Compound; System; Method; Remark; E − E_V of amorphous Al2O3 for the vertical 0 → +1 transition [eV]; Reorganization energy in the final charge state, q = 0 → +1 [eV]; Configuration coordinate displacement ΔQ for the +1/0 transition [amu^½ Å]
Al-site Si near the a-Al2O3/a-SiO2 interface; d = 4.9 Å from interface 2 into a-Al2O3, local coordination 5 × O; HSE06; "one site in one model; a metastable level; the glass itself may hold the carrier; includes a wider rearrangement of the stack; this method missed its lab check; includes rebonding"; 1.99; 3.19; 8.8